Calculated properties

Q: What does r²SCAN+rVV10 give for the etch step (*Si)(*SiH)2SiH + HCl(g) → (*SiH)2SiHCl + *SiH (HCl breaking the Si-Si back bond) on Si(110), with one H on each top Si atom (1.25 nm² cell) (remark: not checked against measurements)?
A: The binding energy of the reactant to the surface (negative if bound) is -0.13 eV and the energy of reaction (infinitely separated reactants to product) is -0.40 eV.

Q: What does HSE06-D3(BJ)//r²SCAN+rVV10 give for the etch step (*O)2SiF2 + HCl(g) → (*O)SiClF2 + *OH (HCl breaking the Si-O back bond; once the site has reacted with 1 HF) on non-crystalline SiO2 with free OH at an areal density of 1.4 nm⁻² (cleavage of the 1.60 Å bond of the Si initially coordinated by F at 1.58 and 1.58 Å and O at 1.59 and 1.60 Å, cell area 1.45 nm²) (remark: not checked against measurements; one patch of a glass that a learned potential made; one site of one small amorphous model; the surface is metastable, as it has a lower form)?
A: The binding energy of the reactant to the surface (negative if bound) is -0.34 eV, the energy of reaction (infinitely separated reactants to product) is 0.15 eV and the energy change on forming the product from the separated reactants at the most favourable site identified is -0.11 eV.

Task: estimate the HSE06-D3(BJ)//r²SCAN+rVV10 with a ωB97M-V cluster correction result for the reaction N-H* + Ir(acac)3 → N-Ir(acac)2* + Hacac (first ligand exchange) on NH2/NH-terminated β-Si3N4(0001) (6.0 NH2 nm⁻², 6.0 NH nm⁻²) (1.50 nm² supercell) (remark: not checked against measurements; a structure isn't fully relaxed).
Answer: binding energy before reaction (negative if bound) -1.03 eV, energy of the separated products relative to the separated reactants 0.97 eV and reaction energy to the adsorbed product state, referenced to the separated reactants, before desorption 0.03 eV

Q: What does r²SCAN+rVV10 give for the reaction SiH3CH3(g) → SiH2CH3* + H* (dissociative adsorption) at neighbouring atoms of two dimers in one row (bare Ge and bare Ge) on clean Si(001)-(2×1) surface (2.36 nm² supercell) (remark: not checked against measurements)?
A: The binding energy before reaction (negative if bound) is -0.49 eV.